Calculations on N on O's site next to Ta on Zr's site in monoclinic ZrO2 (P21/c) (charge -1, spin 1/2, on the O site with 4 Zr at a mean 2.21 Å, about C1 symmetry, nucleus: Zr with 6 O at 2.07 to 2.32 Å and 1 N at 2.19 Å, 3.26 Å from the atom with the most spin) with HSE06 hybrid DFT (remark: hardly checked against measurements for such a metal; the isotropic part is numerically unsure by about 3 MHz; the isotropic part lacks core polarization) yield an a_iso(⁹¹Zr) of 14.0 MHz.